DFT results

According to transition-state theory on rev-vdW-DF2//r²SCAN+rVV10, the reaction C5H9O2* + H2O → tBuCOOH + OH* at a full inhibitor layer of pivalic acid (bound by tBuCOOH → C5H9O2* + ½ H2; 3.8 per nm²) on Ru (0001), bare (1.57 nm² supercell, gas pressure 10 Pa) (remark: r2SCAN+rVV10 missed its lab check on layers' densities and losses; the loss may only thin the layer; with estimated vibrations) has a log10(net TOF / s⁻¹) at 150 °C, without competing reactions of -2.2, a log10(net TOF / s⁻¹) at 250 °C, without competing reactions of -0.5, a log10(net TOF / s⁻¹) at 350 °C, without competing reactions of 0.5 and a log10(net TOF / s⁻¹) at 450 °C, without competing reactions of 0.9.
At the transition-state theory on r²SCAN+rVV10 level, the reaction Ru(tmm)(CO)3 → Ru(tmm)(CO)2* + CO* (Ru(tmm)(CO)3 = tricarbonyl(trimethylenemethane)ruthenium) at a full inhibitor layer of butylsilane (bound by SiH3(nBu) → SiC4H11* + ½ H2; 5.6 per nm²) on clean TiN(100) (1.78 nm² supercell, gas pressure 10 Pa) (remark: not checked against measurements; from a constrained structure, not a true saddle; with estimated vibrations) shows a log10 of the reactive sticking probability at 250 °C of -57.1.
According to ωB97M-V//r²SCAN+rVV10, the reaction O-H* + RuO4 → O-RuO3(OH)* on HfO2(-111) (monoclinic, hydroxylated, terminal OH 2.3/nm², bridging OH 2.3/nm²) (in-plane cell area 1.31 nm²) (remark: r2SCAN+rVV10 missed its lab check on barriers; a lower path may exist; its electronic state is in doubt; the adsorbed and transition states count from slightly different forms of the surface; the reference surface relaxed to a lower form; the surface rearranged as it relaxed) has an energy barrier with respect to the adsorbed state of 1.33 eV.
According to transition-state theory on rev-vdW-DF2//r²SCAN+rVV10, the reaction [C8H17O3P]H* + HfCp(NMe2)3 → [C8H17O3P]Hf(C5H5)(NMe2)2* + HNMe2 (HfCp(NMe2)3 = (cyclopentadienyl)tris(dimethylamido)hafnium) at a full inhibitor layer of octylphosphonic acid (bound by OctPO3H2 + OH* → PC8H18O3* + H2O; 4.1 per nm²) on amorphous SiO2 with 4.1 OH/nm² (1.45 nm² supercell, gas pressure 10 Pa) (remark: not checked against measurements; from a constrained structure, not a true saddle; one patch of a glass that a learned potential made; the final products' energy is unknown; the slab has a lower form; with estimated vibrations) has a log10(net TOF / s⁻¹) at 150 °C, without competing reactions of -59.9, a log10(net TOF / s⁻¹) at 250 °C, without competing reactions of -49.4 and a log10(net TOF / s⁻¹) at 350 °C, without competing reactions of -42.3.
At the transition-state theory on r²SCAN+rVV10 level, the reaction Ru(chd)(CO)3 → Ru(CO)3* + chd* (Ru(chd)(CO)3 = tricarbonyl(1,3-cyclohexadiene)ruthenium) at a full inhibitor layer of aniline (bound by aniline → C6H6N* + ½ H2; 5.4 per nm²) on bare Cu(111) (1.48 nm² cell, gas at 10 Pa) (remark: not checked against measurements; a surface atom is drawn up, over an unknown barrier; from a constrained structure, not a true saddle; with estimated vibrations) shows an Arrhenius activation energy referenced to the adsorbed state at 250 °C of 3.44 eV, a log10 of the forward prefactor in s⁻¹ at 250 °C, with the adsorbed state as the initial state of 14.1, a decadic logarithm of the rate coefficient in s⁻¹ for reaction out of the adsorbed state at 250 °C of -19.1 and a log10 of the reactive sticking probability at 250 °C of -33.8.
According to r²SCAN+rVV10, the reaction Si3H8 → SiH(SiH3)2* + H* (with one of the surface's OH pulled off it and onto the Si in the product's settled form, so that the unit has no bond to the surface) on amorphous Al2O3 with 7.2 OH/nm² (in-plane cell area 1.11 nm²) (remark: this method missed its lab check on barriers; a higher saddle may lie on the way; one patch of a glass that a learned potential made; the slab has a lower form) has a transition-state energy relative to the separated reactants of 0.66 eV.
At the optB88-vdW//r²SCAN+rVV10 level, the reaction MoOF4 → MoF4* + O* at a full inhibitor layer of butanethiol (bound by BuSH → C4H9S* + ½ H2; 6.1 per nm²) on W (110), bare (in-plane cell area 1.48 nm²) (remark: not checked against measurements; from a constrained structure, not a true saddle; the inhibitors move aside, over an unknown barrier; the top may be a constrained point on the way into the layer) shows a transition-state energy relative to the separated reactants of 0.69 eV and a change in transition-state energy due to the inhibitor (inhibited − uninhibited, most favorable site on each) of 4.33 eV.
At the transition-state theory on rev-vdW-DF2//r²SCAN+rVV10 level, the reaction Hf(NMe2)4 → C8H23HfN4* + H* (by C-H scission; Hf(NMe2)4 = tetrakis(dimethylamido)hafnium) at a full inhibitor layer of (dimethylamino)trimethylsilane (bound by SiMe3(NMe2) → SiC5H14N* + ½ H2; 2.0 per nm²), less one molecule per cell, on Rh (111), bare (0.99 nm² supercell, gas pressure 10 Pa) (remark: not checked against measurements; assumes that the H is carried off; its electronic state is in doubt; r2SCAN+rVV10's magnetism here may be an artefact; with estimated vibrations) shows a log10(net TOF / s⁻¹) at 150 °C, without competing reactions of 1.3, a log10(net TOF / s⁻¹) at 250 °C, without competing reactions of -0.3 and a log10(net TOF / s⁻¹) at 350 °C, without competing reactions of -1.3.